With LAK, we obtain for the (010) surface of PbSnSTe [P21/m] (8.6 Å film) (remark: doubtful: it includes the strain energy of another functional's geometry) a surface formation energy of 0.06 J/m^2.
Calculations on a neutral Pt vacancy (6-fold site) in La3Rh2Pt7 [C2/m] (36-atom cell) with GGA-PBEsol yield an electronic density of states near the Fermi level (within about 0.4 eV) of 0.769 states/eV per atom.
With HSE06 hybrid DFT, we obtain for the (010) facet of monoclinic CaTa₂O₆ [#12] (slab thickness = 3.8 Å) an ionization potential of 8.26 eV.
Calculations on Sn2Pt2SSe7 [Cm] with HSE03 yield a calculated electronic band gap of 0.88 eV.
With r²SCAN+SOC, we obtain for the (101) surface of La4YSn3 [I4/mcm] (11.1 Å film) a surface formation energy of 0.89 J/m^2.
Calculations on As substituting for Ge in TiVGe [P4/nmm] (1 in 8) with r2SCAN meta-GGA yield a lattice constant a of 3.570 angstrom, a lattice constant c of 7.029 angstrom, an average of the 9 shortest interatomic distances from the doping site of 2.595 angstrom and a per-atom volume change ΔV/V0 of -0.195 %.
With GGA-PBEsol, we obtain for neutral N at an interstitial site in cubic V₂Pd [#227] (Pd-rich limit, 24-atom supercell) a defect formation enthalpy ΔHf of 0.17 eV.
Calculations on a Pb substitutional on Sb in tetragonal Mo₅Sb₄ [#87] (1-in-12 replacement) with HSE06 hybrid DFT (remark: doubtful: it includes the strain energy of another functional's geometry) yield a substitutional energy of 1.04 eV.
Calculations on the (001) facet of orthorhombic Y₂GeSb [#63] (slab thickness = 6.1 Å) with r2SCAN meta-GGA yield an average nearest-neighbour interatomic distance of 2.887 angstrom, a slab thickness between the outermost nuclei of 4.579 angstrom and a smallest interatomic separation of 2.591 angstrom.
Calculations on the (001) surface of TiMoSi [Pnma] (12.0 Å film) with r²SCAN+D3(BJ)-ATM yield an electronic density of states near the Fermi level (within about 0.2 eV) of 0.624 states/eV per atom.
Calculations on a 2D form of Hf₂Ti₂Se₇Te with r²SCAN+SOC yield an electron work function of 5.29 eV.
Calculations on a sheet of ScAgP2Se6 [P-31c] (4 layers) with HISS (remark: doubtful: the cell may not be fully relaxed) yield a calculated electronic band gap of 2.98 eV.
With DD-RSH-CAM, we obtain for a Sn substitutional on In in orthorhombic Ag₂BiInS₄ [#31] (1-in-4 replacement) (remark: doubtful: the moment doesn't fit the electron count, so bands are partly filled on this k-mesh) a calculated widest band gap in the vicinity of the Fermi level of 0.990 eV, a calculated E_LUMO − E_HOMO of 0.000 eV, a total magnetic moment per cell of 0.750 Bohr magnetons and a highest spin magnetic moment among all atomic sites of 0.105 Bohr magnetons.
Calculations on a sheet of NbMo2S2Se4 [Cm] (2 layers) with r²SCAN+D3(BJ) yield an average nearest-neighbour interatomic distance of 2.478 angstrom, a thickness excluding van der Waals radii of 9.684 angstrom and a mean spacing of neighbouring layers of 6.297 angstrom.
With r2SCAN meta-GGA, we obtain for a neutral missing Sc atom (site 1 of 3) in orthorhombic Sc₅AlN₆ [#47] (simulation box of 48 atoms) (remark: doubtful: the moment doesn't fit the electron count, so bands are partly filled on this k-mesh) a total magnetic moment per cell of 1.283 Bohr magnetons and a highest spin magnetic moment among all atomic sites of 0.195 Bohr magnetons.
With GGA-PBEsol, we obtain for a neutral Fe-on-Au antisite in FeRh4AuGa2 [P4/mmm] (32-atom cell) an electronic density of states near the Fermi level (within about 0.4 eV) of 0.709 states/eV per atom, a DOS spin polarization near EF of -5.17 %, a total magnetic moment per cell of 21.45 Bohr magnetons and a highest spin magnetic moment among all atomic sites of 3.224 Bohr magnetons.
Calculations on a neutral native N interstitial in tetragonal GaAl₂N₃ [#129] (simulation box of 48 atoms) with GGA-PBEsol (remark: doubtful) yield a total magnetic moment per cell of 0.250 Bohr magnetons and a highest spin magnetic moment among all atomic sites of 0.069 Bohr magnetons.
Calculations on a neutral missing I atom in vacancy-ordered double perovskite Cs₂TeI₆ (simulation box of 36 atoms) with GGA-PBEsol yield a calculated E_LUMO − E_HOMO of 0.127 eV.
Calculations on a Na substitutional on Mo (site 1 of 2) in hexagonal MoN [#194] (doped with 2.78% sodium) with r2SCAN meta-GGA yield an electronic density of states near the Fermi level (within about 0.4 eV) of 0.379 states/eV per atom.
Calculations on a neutral missing S atom (next to 2 Cd and 4 Mg) in orthorhombic Mg₂Cd₂S₃Te [#65] (supercell size: 32 atoms, reference: pure elements) with r²SCAN-L (remark: doubtful: it includes the strain energy of another functional's geometry) yield a defect formation enthalpy ΔHf of 3.22 eV.
Calculations on the (100) facet of tetragonal SrMnGe [#129] (slab thickness = 6.0 Å) with HSE06 hybrid DFT yield a magnetization M of 1.14 Bohr magnetons per atom.
With HSE06 hybrid DFT, we obtain for the (112̄0) facet of rhombohedral Ca₄N₂ClI [#166] (slab thickness = 5.5 Å) an ionization potential of 3.42 eV.
Calculations on the (110) facet of tetragonal Y₅Te [#123] (slab thickness = 10.7 Å) with DFT-LDA (remark: doubtful: it includes the strain energy of another functional's geometry) yield a surface formation energy of 0.99 J/m^2.
With HSE12s, we obtain for the (110) facet of cubic LiCu₂Si [#225] (slab thickness = 6.0 Å) an electron work function of 4.20 eV.